| Formula | Symmetry | System | Method | Remark | Formation energy [eV] |
|---|---|---|---|---|---|
| Ca2PtNiN | P4/mmm, #123 | neutral Ca on the Pt site (CaPt), relative to the pure elements, supercell of 30 atoms | AM05 | doubtful: it includes the strain energy of another functional's geometry | 1.90 |
| ordered GeSe0.25Te0.75 | Pm, #6 | neutral Se on the Te site (SeTe) (site 1 of 2), relative to the pure elements, supercell of 32 atoms | GAM | doubtful: it includes the strain energy of another functional's geometry | -0.49 |